Computed values

Within r2SCAN ΔSCF on r2SCAN+rVV10 geometries, a surface Mo atom (bonded to 10 Mo, and to O and C of the adsorbate; level with the adsorbate-free surface's top heavy atom; one of 2 alike) beside intact adsorbed Co(CO)3(NO) on clean Mo(110) surface (areal coverage of 0.89 per square nanometer) (remark: its lab check passed, but had no case like this) is found to have a core-level Mo 3d5/2 binding energy (from the Fermi level, calibrated to one measured line) of 227.85 eV, a core-level Mo 3d5/2 binding-energy shift (relative to the substrate's own line) of -0.05 eV, an initial-state part of the Mo 3d5/2 shift (relative to the substrate's own line) of 0.05 eV and a final-state (screening) part of the Mo 3d5/2 shift (relative to the substrate's own line) of -0.10 eV.
A Mo atom (in Cl3Mo; bonded to 3 Cl, and to 2 Si and 2 Ti of the surface) of reacted MoCl5 (split into Cl3Mo (on Si and Ti) and 2 × Cl (on Ti)) on clean C54-TiSi2(001) (areal coverage of 0.64 per square nanometer) was studied in PBEsol ΔSCF on r2SCAN+rVV10 geometries (remark: its lab check passed, but had no case like this; the thin slab distorts; the surface is metastable, as it has a lower form; may be in another magnetic state; its calibration, in a metal, may not carry over; other products may be lower; about the mean of a spin-split line; less sure for a transition metal in a compound), where its core-level Mo 3d5/2 binding energy (from the Fermi level, calibrated to one measured line) equals 227.64 eV.
A Mo atom (bonded to O and 4 Cl, and to Rh of the surface) of intact adsorbed MoOCl4 on clean Rh(111) surface (areal coverage of 1.01 per square nanometer) was studied in RPBE ΔSCF on r2SCAN+rVV10 geometries (remark: its lab check passed, but had no case like this; its calibration, in a metal, may not carry over; at best metastable, as a reacted form is lower; less sure for a transition metal in a compound), where its core-level Mo 3d5/2 binding energy (from the Fermi level, calibrated to one measured line) equals 229.03 eV.